Calculated properties

compound & symmetry & case & functional & remark & result \\
\hline
WC & P-6m2, hexagonal & WC structure, (0001) biaxial tension, equal in-plane strains, zero out-of-plane normal stress & r2SCAN & - & dilatation (V − V0)/V0 at ε_biaxial = 12% 21.3 %; dilatation (V − V0)/V0 at ε_biaxial = 14% 25.1 % \\
Ru & P63/mmc & ordered alloy with Os on 1 of 16 Ru sites, neutral Ru15Os cell of symmetry P-6m2, in tension along [0001], other stresses relaxed & r2SCAN & - & ΔV/V0 at 10.4% tensile strain 6.6 %; ΔV/V0 at 10.9% tensile strain 6.9 %; ΔV/V0 at 12.5% tensile strain 7.8 %; ΔV/V0 at 15% tensile strain 9.1 % \\
InP & F-43m, cubic & ordered alloy with As substituting for 1 of 8 P atoms, In8P7As (F-43m), uncharged cell, pure shear stress on (111) along [11-2], other stresses zero & r2SCAN & - & volume strain εV under 42% applied shear strain -6.2 %; volume strain εV under 45.5% applied shear strain -7.7 % \\
VAl3 & I4/mmm, tetragonal & D0₂₂, [001] uniaxial-stress tension (transverse and shear stresses zero) & r2SCAN & run without spin, though a magnetic state lies lower at the highest stress; past the first instability in r2SCAN & ΔV/V0 at 17.5% tensile strain 14.6 %; ΔV/V0 at 20% tensile strain 16.9 %; ΔV/V0 at 22.5% tensile strain 19.1 %; ΔV/V0 at 25% tensile strain 21.4 %; ΔV/V0 at 27.5% tensile strain 23.5 %; ΔV/V0 at 30% tensile strain 25.7 % \\
Al3Sc & Pm-3m, cubic & L1_2, 8 GPa constant pressure, tensile load along [100], other stress components relaxed, stress and strain referenced to the state under pressure & r2SCAN & past the first instability in r2SCAN & ΔV/V0 at 17.5% tensile strain 11.0 %; ΔV/V0 at 20% tensile strain 12.7 %; ΔV/V0 at 22.5% tensile strain 14.6 %; ΔV/V0 at 25% tensile strain 16.3 %; ΔV/V0 at 27.5% tensile strain 17.9 %; ΔV/V0 at 30% tensile strain 19.5 % \\
NbN & Fm-3m, cubic & fully relaxed (110)[001] shear deformation & r2SCAN & in r2SCAN the structure is unstable, or nearly so, even before it's strained; past the peak, where the crystal may have given way & volume strain εV under 49% applied shear strain 4.9 % \\
ZrO2 & Pca21 & polar orthorhombic structure, axes b < c < a, in shear on (001) along [010], other stresses relaxed & r2SCAN & - & volume strain εV under 9.6% applied shear strain 0.4 % \\
Os & P63/mmc, hexagonal & under [2-1-10] uniaxial tensile stress & r2SCAN & - & ΔV/V0 at 1% tensile strain 0.6 %; ΔV/V0 at 2.5% tensile strain 1.4 %; ΔV/V0 at 5% tensile strain 2.7 %; ΔV/V0 at 7.5% tensile strain 3.9 %; ΔV/V0 at 10% tensile strain 5.0 %; ΔV/V0 at 12.5% tensile strain 5.8 % \\
HfS2 & P-3m1 & 1T polytype, in tension along [0001], other stresses relaxed & r²SCAN+rVV10 & - & ΔV/V0 at 1% tensile strain 0.9 %; ΔV/V0 at 2.5% tensile strain 2.3 %; ΔV/V0 at 5% tensile strain 4.7 %; ΔV/V0 at 7.5% tensile strain 7.2 %; ΔV/V0 at 8.8% tensile strain 8.4 %; ΔV/V0 at 10% tensile strain 9.6 % \\
Cu & Fm-3m, cubic & ordered alloy with Ru substituting for 1 of 16 Cu atoms, Cu15Ru, no net charge, symmetry Im-3m, stretched along [110], other stresses zero & r2SCAN & run without spin, though a magnetic state lies lower at the highest stress & ΔV/V0 at 10% tensile strain 1.2 % \\
V2AlC & P63/mmc, hexagonal & MAX phase, (0001)[1-100] shear, other stresses relaxed & r2SCAN & - & volume strain εV under 13.1% applied shear strain 1.4 %; volume strain εV under 14% applied shear strain 1.6 % \\
SiC & P63mc, hexagonal & wurtzite, uniaxial tension along [2-1-10], all other stress components relaxed & r2SCAN & - & ΔV/V0 at 30% tensile strain 18.0 %; ΔV/V0 at 32.5% tensile strain 18.5 %; ΔV/V0 at 35% tensile strain 18.8 % \\